1. CuV2O6 (P-1): PBEsol magnetization M 0.1 μB/atom
2. Cu₄InLa (F4̄3m), Ba on the La site, 1 in 4: rVV10 (remark: doubtful: it includes the strain energy of another functional's geometry) substitution energy 1.3 eV
3. Br₆CrMgRb (P312): PET-OMat-S (machine-learned potential) shear modulus (VRH average) 6.97 GPa, VRH Young's modulus 17.97 GPa, elastic stiffness c11 33.02 GPa, elastic stiffness c12 12.30 GPa, elastic stiffness c13 8.50 GPa, elastic stiffness c33 15.10 GPa
4. SrAu5Ga (I-4m2): HSE06 (remark: doubtful: it includes the strain energy of another functional's geometry) enthalpy of formation -0.4 eV per atom
5. Au₄CaCd₂ (I4/mmm), Pd on the Au site, 1 in 16: HSE06 near-Fermi-level density of states (DOS, window half-width ≈ 0.4 eV) 0.264 states/eV per atom
6. CSb₂Ti₆ (Fm3̄m), (101)-oriented surface, 14.3 Å film: r²SCAN (remark: doubtful) surface energy 1.4 J m⁻²
7. CuSe₂Y (P3m1), (112̄0)-oriented surface, 8.1 Å film: PBEsol ionization energy 4.7 eV
8. In₂S₄Sc (Imma), Sn on the In site (4-fold site), 1 in 8: HSE06 (remark: doubtful: it includes the strain energy of another functional's geometry) substitution energy 0.1 eV
9. BPt₃ (P222₁): HSE06 near-Fermi-level density of states (DOS, window half-width ≈ 0.4 eV) 0.348 states/eV per atom
10. Pb6S2TeSe3 (Cm): PBEsol density 8.190 g/cm3, mean distance to the closest neighbouring atom 3.014 Å, a-axis length 22.37 Å, b 4.309 Å, cell parameter along the c axis 7.457 Å, β angle of the conventional unit cell 109.4 deg
11. GaHf₂Mn₃ (P6₃/mmc): HSE06 near-Fermi-level density of states (DOS, window half-width ≈ 0.4 eV) 0.519 states/eV per atom
12. CuGaIrZn (I4̄m2): MACE-MPA-0 (machine-learned potential) enthalpy of formation -0.2 eV per atom
13. AgCu₂SbSe₄ (I4̄2m), neutral Sb on the Se site, 32-atom cell, from the pure elements: SG4 (remark: doubtful: it includes the strain energy of another functional's geometry) ΔE_f 0.7 eV
14. CoGePd (P6̄2m), neutral Ge vacancy defect (next to 3 Co, 2 Ge and 6 Pd), 27-atom cell, from the pure elements: r²SCAN (remark: not the ground state) ΔE_f 0.7 eV
15. tetragonal O₃SrTi (I4/mcm), S on the O site (6-fold site), 1 in 24: r²SCAN substitution energy 4.4 eV
16. Cu₃Pd₈ (C2/m): PBEsol near-Fermi-level density of states (DOS, window half-width ≈ 0.4 eV) 1.242 states/eV per atom, shear modulus (VRH average) 55.69 GPa, VRH Young's modulus 152.5 GPa, Poisson's ratio (Hill) 0.369, longitudinal wave velocity of the polycrystalline aggregate 4.847 km s⁻¹, transverse sound velocity v_t of the polycrystalline aggregate 2.209 km s⁻¹